Simulation summary

Experiment gives TiC (Fm-3m) a mean surface energy of 1.19 J/m² (face). zinc-blende titanium carbide(1 1 0) surface (5.0 Å film) was studied in SevenNet-l3i5 (machine-learned potential), where its γ_surf equals 1.86 J/m2.

Within GGA-PBE, AlGaInN3(11-20) surface in #156 (4.9 Å film) is found to have a γ_surf of 1.53 J/m2.